Simulation summary

Formula  Space group  Method  Result
Ca₃Zn₄Sn₂  C2/m  r2SCAN  mean Bader atomic volume of calcium 14.6 Å³; mean Bader atomic volume of zinc 23.2 Å³; mean Bader atomic volume of tin 35.9 Å³
Sr₃PdSi₂  P2₁/c  r2SCAN  calculated energy gap 0.08 eV